First-principles data

one H substituting for O in amorphous In-Ga-Zn oxide (In:Ga:Zn = 3:1:1) (averaged across sites) was studied in HSE06 (remark: a learned potential made the glass; not checked against measurements; leaves out levels buried in the valence band, so may be too shallow; some of its traps are shallow in r2SCAN, and may ionise in a larger cell), where its filled Kohn-Sham defect level relative to the conduction band minimum (charge -1) equals -0.67 eV.
an O vacancy in amorphous In-Ga-Zn oxide (In:Ga:Zn = 3:1:2) (mean over 4 sites with 2 In + 1 Ga around the O site) was studied in HSE06 (remark: a learned potential made the glass; probably too shallow; leaves out levels buried in the valence band; some of its traps are shallow in r2SCAN, and may ionise in a larger cell), where its filled Kohn-Sham defect level relative to the conduction band minimum (charge 0) equals -0.92 eV.
O vacancy in amorphous In–Ga–Zn–O with a cation ratio In:Ga:Zn of 1:2:1 (avg. of 4 O sites, NN = 1 In + 1 Ga + 1 Zn) was studied in HSE06 (remark: a learned potential made the glass; probably too shallow; leaves out levels buried in the valence band), where its filled Kohn-Sham defect level relative to the conduction band minimum (charge 0) equals -1.86 eV.
Within HSE06, O vacancy in amorphous In–Ga–Zn–O with a cation ratio In:Ga:Zn of 1:4:1 (O environment 2Ga + 1Zn, 3-site mean) (remark: a learned potential made the glass; probably too shallow; leaves out levels buried in the valence band; some of its traps are shallow in r2SCAN, and may ionise in a larger cell) is found to have a filled Kohn-Sham defect level relative to the conduction band minimum (charge 0) of -2.06 eV.
H interstitial in 1:3:2 (In:Ga:Zn) amorphous In-Ga-Zn oxide (averaged across sites) was studied in r²SCAN (remark: a learned potential made the glass; not checked against measurements; leaves out levels buried in the valence band, so may be too shallow; some of its traps are shallow in r2SCAN, and may ionise in a larger cell), where its filled Kohn-Sham defect level relative to the conduction band minimum (charge -1, as a hydroxyl beside two trapped electrons) equals -0.62 eV.
H interstitial in 2:1:1 (In:Ga:Zn) amorphous In-Ga-Zn oxide (averaged across sites) was studied in DD-PBE0 (remark: a learned potential made the glass; not checked against measurements; leaves out levels buried in the valence band, so may be too shallow; some of its traps are shallow in r2SCAN, and may ionise in a larger cell), where its filled Kohn-Sham defect level relative to the conduction band minimum (charge -1, as a hydroxyl beside two trapped electrons) equals -1.54 eV.
Within DD-PBE0, an O vacancy in amorphous In-Ga-Zn oxide (In:Ga:Zn = 2:1:3) (mean over sites) (remark: a learned potential made the glass; may be too deep; leaves out levels buried in the valence band, so may be too shallow; some of its traps are shallow in r2SCAN, and may ionise in a larger cell) is found to have a filled Kohn-Sham defect level relative to the conduction band minimum (charge 0) of -1.75 eV.
O vacancy in amorphous In–Ga–Zn–O with a cation ratio In:Ga:Zn of 5:1:3 (averaged across sites) was studied in r²SCAN (remark: a learned potential made the glass; probably too shallow; leaves out levels buried in the valence band, so may be too shallow; some of its traps are shallow in r2SCAN, and may ionise in a larger cell), where its filled Kohn-Sham defect level relative to the conduction band minimum (charge 0) equals -0.45 eV.
H interstitial in amorphous In2O3 (averaged across sites) was studied in HISS (remark: a learned potential made the glass; not checked against measurements; leaves out levels buried in the valence band, so may be too shallow; some of its traps are shallow in r2SCAN, and may ionise in a larger cell), where its filled Kohn-Sham defect level relative to the conduction band minimum (charge -1, as a hydroxyl beside two trapped electrons) equals -0.91 eV.
O vacancy in amorphous In–Ga–Zn–O with a cation ratio In:Ga:Zn of 2:3:1 (O environment 2In + 2Ga, 4-site mean) was studied in HSE06 (remark: a learned potential made the glass; probably too shallow; leaves out levels buried in the valence band; some of its traps are shallow in r2SCAN, and may ionise in a larger cell), where its filled Kohn-Sham defect level relative to the conduction band minimum (charge 0) equals -1.51 eV.
Within HSE06, oxygen vacancy (V_O) in a-InGaZnO4 (averaged across sites) (remark: a learned potential made the glass; probably too shallow; leaves out levels buried in the valence band, so may be too shallow; some of its traps are shallow in r2SCAN, and may ionise in a larger cell) is found to have a filled Kohn-Sham defect level relative to the conduction band minimum (charge 0) of -1.27 eV.
missing oxygen atom in amorphous In-Zn oxide with an In-to-Zn atomic ratio of 1:5 (O environment 2In + 2Zn, 4-site mean) was studied in HSE06 (remark: a learned potential made the glass; probably too shallow; leaves out levels buried in the valence band; some of its traps are shallow in r2SCAN, and may ionise in a larger cell), where its filled Kohn-Sham defect level relative to the conduction band minimum (charge 0) equals -0.91 eV.
H interstitial in 1:1:2 (In:Ga:Zn) amorphous In-Ga-Zn oxide (averaged across sites) was studied in r²SCAN (remark: a learned potential made the glass; not checked against measurements; leaves out levels buried in the valence band, so may be too shallow; some of its traps are shallow in r2SCAN, and may ionise in a larger cell), where its filled Kohn-Sham defect level relative to the conduction band minimum (charge -1, as a hydroxyl beside two trapped electrons) equals -0.23 eV.
an O vacancy in amorphous In-Ga oxide (In:Ga = 1:1) (mean over sites) was studied in DD-PBE0 (remark: a learned potential made the glass; may be too deep; leaves out levels buried in the valence band, so may be too shallow; some of its traps are shallow in r2SCAN, and may ionise in a larger cell), where its filled Kohn-Sham defect level relative to the conduction band minimum (charge 0) equals -2.27 eV.
one H substituting for O in amorphous In-Ga-Zn oxide (In:Ga:Zn = 4:2:3) (average of 3 sites, each coordinated by 3 In) was studied in HSE06 (remark: a learned potential made the glass; not checked against measurements; leaves out levels buried in the valence band; some of its traps are shallow in r2SCAN, and may ionise in a larger cell), where its filled Kohn-Sham defect level relative to the conduction band minimum (charge -1) equals -0.75 eV.
Within r²SCAN, H_i in a-In-Ga-O (In:Ga = 1:5) (averaged across sites) (remark: a learned potential made the glass; not checked against measurements; leaves out levels buried in the valence band, so may be too shallow; some of its traps are shallow in r2SCAN, and may ionise in a larger cell) is found to have a filled Kohn-Sham defect level relative to the conduction band minimum (charge -1, as a hydroxyl beside two trapped electrons) of -0.93 eV.